We ran PET-MAD, on structures that it relaxed and DFT didn't on the (013) facet of orthorhombic Ca₃Ni₄As₄ (Immm, No. 71) (remark: on (013), C next to Ca, H to Ni) and found that its CH₄ dissociation final-state energy E_FS (adjacent fragments, ML potential energies and geometries) is 0.23 eV.
When the (0001) facet of trigonal Ba₈Nb₇O₂₄ (P-3m1, No. 164) is calculated with PET-MAD, on structures that it relaxed and DFT didn't (remark: on (0001), C next to Nb, H to O), the CH₄ dissociation final-state energy E_FS (adjacent fragments, ML potential energies and geometries) is 2.25 eV.
When the (102) facet of tetragonal DyNi₄P₃ (P4/mmm, No. 123) is calculated with PET-MAD, on structures that it relaxed and DFT didn't (remark: on (102), nearest to Ni), the CH₄ dissociation final-state energy E_FS (adjacent fragments, ML potential energies and geometries) is 0.84 eV.
When the (100) surface of ZrMnAl (Amm2) is calculated with PET-MAD, on structures that it relaxed and DFT didn't (remark: on the MnAl2 side of (100), C next to Al and Mn, H to Mn and Zr), the CH₄ dissociation final-state energy E_FS (adjacent fragments, ML potential energies and geometries) is -0.57 eV.